[PBEsol] Ru3Ir (Pm-3m, #221): formation energy = 0.02 eV per atom
[r2SCAN] ReBa2KO6 (Fm-3m, #225): formation energy = -2.40 eV per atom
[PBEsol] InZr2C (R-3m, #166): formation energy = -0.77 eV per atom
[PET-MAD-S 1.6 (machine-learned potential)] Cu2SrSi (P63/mmc, #194): formation energy = -0.33 eV per atom
[MS-B86bl] Ga2W (Cmcm, #63): formation energy = 0.03 eV per atom
[HSE06] Be2BaP2 (I4/mmm, #139) (remark: doubtful: it includes the strain energy of another functional's geometry): formation energy = -0.83 eV per atom
[LDA] TlWOBr4 (C2/m, #12): formation energy = -1.45 eV per atom
[LDA] CdMg3Te2S2 (Cmm2, #35): formation energy = -0.97 eV per atom
[RPA@r2SCAN] LiNO2 (Imm2, #44): formation energy = -0.92 eV per atom [observed: LiNO2 (phase not stated): formation enthalpy -372.4 kJ/mol, or -0.9649 eV/atom (298 K)]
[vdW-DF3-opt2] Zn2Ti (P-3m1, #164): formation energy = -0.15 eV per atom
[LDA] Na2Mg2AsBi (P4mm): formation energy = -0.52 eV per atom
[SCAN+rVV10] MgZn4S3Te2 (Cm) (remark: doubtful: it includes the strain energy of another functional's geometry): formation energy = -0.85 eV per atom